DFT results

Within r2SCAN, an O atom (bonded to 1 In, 1 Ga and 1 Zn at 1.84 to 2.07 Å) in non-crystalline InGaZnO4 formed by cooling at 270 kelvin per picosecond (defect-free quenched configuration #2) (remark: such values missed their lab check; a learned potential made the glass) is found to have a quadrupole coupling C_Q of ¹⁷O of 3.22 MHz and a field-gradient asymmetry η of 0.42.